According to MS2, a 2D sheet of WS$_2$ (tungsten disulfide) (No. 194) (3 layers) has a hole mass (harmonic mean over directions) of 0.687 m_e.

According to r²SCAN, a silver atom occupying an iridium lattice site in Zr$_2$Ir (No. 140) (1 in 8) has a density of states within about 0.4 eV of the Fermi level of 1.061 states/eV per atom.

According to GGA-PBEsol, the (010) AgGaSSe surface (No. 9) (8.2 Å film) has a surface energy of 0.39 J/m2.

At the PET-OMat-S (machine-learned potential) level, the (010) surface of GeSi3C4 (Cm) (5.7 Å film) shows a surface energy of 1.07 J/m2.

At the GGA-PBEsol level, FeNiB$_2$ (No. 38) shows a density of states within about 0.2 eV of the Fermi level of 0.457 states/eV per atom, a mean Fermi velocity of 2.970 10⁵ m/s, a spin polarisation near the Fermi level of 5.37 % and a largest spin moment on one atom of 0.931 μB.

At the PBE+U level, ZnTiO$_3$ (zinc metatitanate) (No. 33) shows a calculated smallest direct gap of 3.201 eV. When ZnTiO3 (R-3) is measured, the band gap is 3.1 eV.

At the GGA-PBEsol level, the (010) arsenopyrite iron arsenic sulfide surface (5.6 Å film) (remark: doubtful) shows a mean distance to the nearest neighbour of 2.190 Å, a distance between the film's outermost nuclei of 4.335 Å and a shortest distance between two atoms of 2.111 Å.

At the rSCAN level, the (0001) PbTi$_3$ surface (No. 194) (7.0 Å film) shows a density of states within about 0.2 eV of the Fermi level of 1.829 states/eV per atom.